Simulation summary

LaCu2Ga2 [P4/nmm], in the unit cell of SrCu2Ga2 by MACE-MPA-0 (machine-learned potential) => shear modulus (Hill average) 28.90 GPa, Young's modulus (Hill average) 75.33 GPa, elastic constant C11 108.5 GPa, elastic constant C12 25.06 GPa, elastic constant C13 54.75 GPa, elastic constant C33 89.98 GPa